Calculated properties

According to rev-vdW-DF2 on r2SCAN+rVV10 geometries, the reaction Ge-Se + HCl → Ge-Cl + H-Se of one molecule with one Ge-Se bond in amorphous GeSe2 (at one 2.35 Å bond picked as typical, with the attacked Ge bonded to 4 Se, and the leaving Se to 2 Ge at an angle of 107° to the bond) (remark: barely checked against measurements; a learned potential made the glass; probably about 0.2 eV too low, to judge by coupled cluster on molecules; the highest of 2 saddles) has an energy of the activated complex relative to the free gas and the bare glass of 0.89 eV and an activation energy relative to the molecule's lowest-energy state next to the bond of 0.62 eV.
According to ωB97M-V//r2SCAN+rVV10, the ligand transfer F* + GaCl3 → Cl* + GaFCl2, which hands Cl to a top In atom (originally bonded to 3 O and 3 F) on fluorinated In2O3(111) surface of the bixbyite phase at a F coverage of 3.4 nm⁻² (in-plane supercell area: 1.78 nm2) (remark: r2SCAN+rVV10 missed its lab check on barriers; a higher saddle may lie on the way) has a saddle-point energy relative to the separated reactants of -0.89 eV and an E_TS − E_products(ads) of 1.49 eV.
At the r2SCAN+rVV10 level, the reaction Se-Se + HCl → Se-Cl + H-Se of one molecule with one Se-Se bond in a-As2Se3 (at one typical 2.35 Å bond, attacked Se bonded to 1 Se and 1 As, leaving Se bonded to 1 Se and 1 As at 103° to the bond) (remark: barely checked against measurements; a learned potential made the glass; other bonds change too; probably about 0.2 eV too low, to judge by coupled cluster on molecules) shows an energy of the activated complex relative to the free gas and the bare glass of 1.39 eV and an activation energy relative to the molecule's lowest-energy state next to the bond of 1.56 eV.
At the HSE06-D3(BJ)//r2SCAN+rVV10 level, the etch step (*O)2SiF2 + HCl(g) + NH3(g) → (*O)SiClF2 + *OH + NH3(g) (HCl breaking the Si-O back bond, with NH3 as the proton's relay; once the site has reacted with 1 HF) on α-cristobalite SiO2(101) surface with 4.9 single silanols/nm² (lateral cell size: 1.63 nm²) (remark: r2SCAN+rVV10 missed its lab check on barriers; a higher saddle may lie on the way; the saddle covers only a later part of the step) shows a saddle-point energy relative to the separated-reactant asymptote of -0.45 eV.